Simulation summary

| Formula | Symmetry | System | Theory | Remark | Hole mass (harmonic mean over directions) [m_e] |
|---|---|---|---|---|---|
| AlGaBN3 | Cm, No. 8 | at a pressure of 8 GPa | DFT-LDA | - | 0.840 |
| ZrCe3O8 | P4/mmm, No. 123 | - | PBE+U+D3(BJ)-ATM | doubtful | 1.466 |